First-principles data

crystal & space group & method & remark & energy of mixing from Mg3PdGa and Mg3PdAl in the Pmmn structure [meV/atom] \\
\hline
ordered Mg3PdAl0.5Ga0.5 & Pmm2 & optB88-vdW & doubtful: it includes the strain energy of another functional's geometry & 1.152 \\